Task: estimate the RPBE//r2SCAN+rVV10 result for Si(110), with one H on each top Si atom, after adsorbing 3.2 HCl per nm² (1.25 nm² cell) (remark: a rebuilt layer, which a real surface needn't reach; r2SCAN+rVV10 missed its lab check on level shifts).
Answer: shift of the vacuum level from the unmodified surface, relative to the potential deep in the slab 0.46 eV

Task: estimate the r2SCAN+rVV10 result for F-bearing a-SiO2 + 0.7 HF(ads)/nm² in a rearranged geometry (1.45 nm² cell) (remark: a rebuilt layer, which a real surface needn't reach; one patch of a glass that a learned potential made).
Answer: shift of the vacuum level from the unmodified surface, relative to the potential deep in the slab -0.23 eV

Q: What does r2SCAN+rVV10 give for HF-dosed m-HfO2(-111), initially clean, at an uptake of 1.5 HF nm⁻² (1.31 nm² cell)?
A: The shift of the vacuum level from the unmodified surface, relative to the potential deep in the slab is -0.02 eV.